Computed values

a free-standing (101) film of 6 cation layers cut from tetragonal (P42/nmc) ZrO2, indexed on a 3.6 × 3.6 × 5.2 Å cell, bare, doped with 1 Al for Zr and 1 interstitial H per 45 Å² cell, dopants in the second cation layer
functional: LDA on r²SCAN+rVV10 geometries
remark: the same calculation in r2SCAN+rVV10 missed its lab check; the doped film is only metastable with the dopants in the middle
segregation energy from the film's middle (negative if favorable): -0.369 eV per Al